Computed values

According to r²SCAN on HSE06 geometries, a nitrogen substitutional on oxygen adjacent to a calcium substitutional on hafnium (NO–CaHf) in baddeleyite-type HfO2 (spin-1 defect with charge +1, at the oxygen site surrounded by 3 hafnium atoms at an average of 2.08 Å, symmetry close to C1) (remark: such values missed their lab check; not corrected for spin contamination) has a DSS of 37395 MHz and a magnitude of the spin-spin contribution to the fine-structure parameter E of 234 MHz.